Q: What does HSE06 (partly with r2SCAN force constants) + T-matrix and Boltzmann transport give for V on Si's site in 4H-SiC in P63mc (4H polytype, quasi-cubic (k) Si site, charge +1, no free-carrier scattering, 1e20 defects/cm³) (remark: the same calculation in r2SCAN missed its lab check on dopants that give free carriers; the defect's scattering is probably a little low; from a small supercell, whose images affect the defect strongly)?
A: The average phonon-defect scattering rate at 2 THz due to force-constant changes only is 0.13 ns⁻¹, the average phonon-defect scattering rate at 3 THz due to force-constant changes only is 0.63 ns⁻¹, the average phonon-defect scattering rate at 4 THz due to force-constant changes only is 1.9 ns⁻¹, the average phonon-defect scattering rate at 6 THz due to force-constant changes only is 9.3 ns⁻¹, the average phonon-defect scattering rate at 8 THz due to force-constant changes only is 43 ns⁻¹ and the average phonon-defect scattering rate at 12 THz due to force-constant changes only is 31 ns⁻¹.